{"formula": "CsPbInCl₆", "sg": "P312", "case": "-1.6% uniaxial strain along [11-20]", "xc": "MACE-MPA-0 (machine-learned potential)", "energy relative to the unstrained cell [meV/atom]": 0.359, "uniaxial stress, positive in tension [GPa]": -0.173}
{"formula": "MgSnO₃", "sg": "R32", "xc": "LDA", "formation energy [eV/atom]": -2.42}
{"formula": "Sr3As2", "sg": "P-3m1", "xc": "HSE06", "remark": "doubtful: it relaxed to a cell whose proportions differ from the given one's by over 8%", "formation energy [eV/atom]": -1.24, "observed": "Sr3As2 (phase not stated): formation enthalpy = -147.3 kcal/mol (298 K)"}
{"formula": "Hf3CuZn2", "sg": "P4/mmm", "xc": "r²SCAN", "density of states within about 0.2 eV of the Fermi level [states/eV per atom]": 0.834}
{"formula": "Rb₂Zn₂OSe₂", "sg": "C2/m", "xc": "LDA", "remark": "doubtful: it includes the strain energy of another functional's geometry", "formation energy [eV/atom]": -1.19}
{"formula": "InGaAs2", "sg": "Cm", "case": "+0.75% biaxial strain in the (001) plane", "xc": "PBEsol", "volume [Å³/atom]": 25.6}
{"formula": "BaAuIn₂Ge", "sg": "I4mm", "xc": "PBEsol", "density of states within about 0.2 eV of the Fermi level [states/eV per atom]": 0.338, "shear modulus (Hill average) [GPa]": 25.06, "Young's modulus (Hill average) [GPa]": 65.76, "elastic constant C11 [GPa]": 76.65, "elastic constant C12 [GPa]": 44.50, "elastic constant C13 [GPa]": 48.56}
{"formula": "ordered Ge₀.₃Si₀.₇", "sg": "R3m", "xc": "HSE06", "computed band gap [eV]": 1.05, "observed": "Ge0.3Si0.7 (alloy, amorphous): optical gap = 1.55 eV (film, hydrogenated (a-Si1-xGex:H), glow discharge)"}
{"formula": "o-HfO₂", "sg": "Pca2₁", "case": "-1% biaxial strain in the (100) plane", "xc": "DD-RSH-CAM", "computed band gap [eV]": 7.20, "observed": "unstrained HfO2 (phase not stated): band gap = 5.5 eV (bulk)"}
{"formula": "AlSnO₃", "sg": "P3̄1m", "xc": "MS-B86bl", "hole mass (harmonic mean over directions) [m_e]": 0.490}
{"formula": "ordered Cs₀.₅Rb₁.₅S", "sg": "P4̄m2", "xc": "PBEsol", "electron effective mass [m_e]": 0.34}
{"formula": "Ta₃Ir₅", "sg": "Amm2", "case": "at 12 GPa", "xc": "OFR2", "volume [Å³/atom]": 14.7}
{"formula": "Rh₃AsP", "sg": "I2₁2₁2₁", "case": "+2.4% biaxial strain in the (100) plane", "xc": "PET-OMat-S (machine-learned potential)", "energy relative to the unstrained cell [meV/atom]": 14.52, "mean in-plane stress, positive in tension [GPa]": 6.246}
{"formula": "c-Zr3N4", "sg": "I-43d", "case": "+1% biaxial strain in the (001) plane", "xc": "PBEsol", "energy relative to the unstrained cell [meV/atom]": 3.081, "mean in-plane stress, positive in tension [GPa]": 4.458}
{"formula": "Mg₂Cd₃S₄Te", "sg": "R3m", "xc": "r²SCAN", "hole mass (harmonic mean over directions) [m_e]": 0.490}
{"formula": "ZnV₂Ga₄", "sg": "I4/mmm", "xc": "PBEsol", "density of states within about 0.2 eV of the Fermi level [states/eV per atom]": 0.482}